According to r2SCAN ΔSCF on r2SCAN+rVV10 geometries, a Zr atom (bonded to 4 Cl, and to 2 O of the surface) of intact adsorbed ZrCl4 on Si(100)-(2×1), with one OH and one H on each dimer, and every OH on the same side of the row (coverage 0.85 per nm²) (remark: not checked against measurements; less sure for a transition metal in a compound) has an initial-state contribution to the zirconium 3d5/2 chemical shift from zirconium with 4 bonded chlorine neighbours in ZrCl4 vapour of -1.06 eV.

According to r2SCAN ΔSCF on r2SCAN+rVV10 geometries, a surface Zr atom (bonded to 6 O and H, and to C of the adsorbate; 1.5 Å below the adsorbate-free surface's top heavy atom) beside intact adsorbed Hf(NEtMe)4 on bare (-111) surface of monoclinic ZrO2 (surface coverage 0.75 nm⁻²) (remark: its lab check passed, but had no case like this; less sure for a transition metal in a compound) has a Zr 3d5/2 CLS in the initial-state approximation, relative to the substrate peak of -0.05 eV.